Simulation summary

With r2SCAN+D3(BJ), we obtain for orthorhombic SbN2F5 (#71) a ΔEf of -1.80 eV atom⁻¹.

Calculations on cubic MnRuAuAl (#216) with AM05 yield a ΔEf of -0.17 eV atom⁻¹.

With DFT-HSE06, we obtain for VAu5 (P4/mmm) (remark: not the ground state; doubtful) a ΔEf of 0.03 eV atom⁻¹.

Calculations on trigonal KRhS2 (#164) with DFT-PBEsol yield a ΔEf of -0.82 eV atom⁻¹.

With DFT (LDA), we obtain for Cd2Hg2ZnSe5 (Cm) a ΔEf of -0.40 eV atom⁻¹.

Calculations on V2NAs (P63/mmc) with optB88-vdW yield a ΔEf of -0.84 eV atom⁻¹.

Calculations on rhombohedral Cd5Se3Te2 (#160) with optB86b-vdW (remark: doubtful: it includes the strain energy of another functional's geometry) yield a ΔEf of -0.47 eV atom⁻¹.

Calculations on rhombohedral Ba2PdCu (#160) with DFT-PBEsol yield a ΔEf of -0.29 eV atom⁻¹.

With PET-OMAD-S (machine-learned potential), we obtain for tetragonal Pb4S2SeTe (#119) a ΔEf of -0.46 eV atom⁻¹.

Calculations on hexagonal SrPt2Ag3 (#191) with DFT-r2SCAN yield a ΔEf of -0.33 eV atom⁻¹.

With SevenNet-l3i5 (machine-learned potential), we obtain for hexagonal Hf2Zr3MoN6 (#189) a ΔEf of -1.43 eV atom⁻¹.

Calculations on rhombohedral RaSrSe2 (#166) with r2SCAN+SOC yield a ΔEf of -2.29 eV atom⁻¹.

Calculations on Y2Co2Ga (Immm) with RPA@r2SCAN yield a ΔEf of -0.40 eV atom⁻¹.

Calculations on BaNiGe (Pnma) with DFT-PBEsol yield a ΔEf of -0.46 eV atom⁻¹.

With DFT-r2SCAN, we obtain for tetragonal TiNi2Cu (#123) a ΔEf of -0.28 eV atom⁻¹.

With DFT-PBEsol, we obtain for tetragonal LaSr2Ca3 (#123) a ΔEf of 0.06 eV atom⁻¹.